Simulation summary

Fm-3m Au(110) on F-43m LiZnN(110) / r2SCAN+rVV10 / smallest cross-interface atomic separation 2.17 angstrom / interface dipole 1.35 eV
vertical InOBr/antimonene heterostructure of monolayers / r2SCAN+rVV10 with HSE06 band edges / conduction band lineup (top layer measured from the bottom layer) -0.796 eV
amorphous Al0.7P0.3O1.8 on GaN / dielectric-dependent PBE0 (remark: a learned potential made the glass) / computed band gap of the dielectric 8.59 eV
tetragonal Sr2TiO4(001)/orthorhombic ZrGeTe4(010) junction / r2SCAN+rVV10 with HSE06 band edges / valence band lineup (film measured from the substrate) -1.17 eV / conduction band lineup (film measured from the substrate) 1.72 eV
orthorhombic Ca2Sn(100)/tetragonal NaMgAs(001) junction / r2SCAN+rVV10 with HSE06 band edges / valence band lineup (film measured from the substrate) 1.47 eV / conduction band lineup (film measured from the substrate) 0.0954 eV
Fm-3m YH2(110) on I-4 ZnGa2Se4(100) / r2SCAN+rVV10 (remark: this method failed a lab check: work of separation) / work per unit area to separate the interface into two free surfaces 1.11 J m⁻²
orthorhombic P(010)/cubic Cu3NbS4(110) junction / r2SCAN+rVV10 with HSE06 band edges / valence band lineup (film measured from the substrate) 0.664 eV / conduction band lineup (film measured from the substrate) -1.52 eV
CaTiO3(001)–Au(111) interface / r2SCAN+rVV10 with HSE06 band edges / n-SBH 0.961 eV
phase III KNO3(11-20)/cubic CdTe(110) junction / r2SCAN+rVV10 with HSE06 band edges / valence band lineup (film measured from the substrate) -3.41 eV / conduction band lineup (film measured from the substrate) 0.357 eV
Hf3Lu on a-ZrO2 / DFT (r2SCAN) (remark: a learned potential made the glass) / metal work function after separation from the dielectric 3.43 eV / ideal work of separation with unrelaxed surfaces 4.34 J m⁻²
In0.125Al0.5625Ga0.3125As/In0.125Al0.4375Ga0.4375As interface, strained to InP (001) / HSE06 with spin–orbit coupling / conduction band lineup (second layer measured from the first layer) -0.109 eV / valence band lineup (first layer measured from the second layer) -0.0811 eV / computed energy gap of the first layer 1.49 eV / computed energy gap of the second layer 1.30 eV
Ba6SbP3 (space group P2_1/m, monoclinic) / hybrid DFT (HSE06) / computed lowest direct bandgap 1.09 eV / computed band gap in the presence of spin-orbit coupling 1.05 eV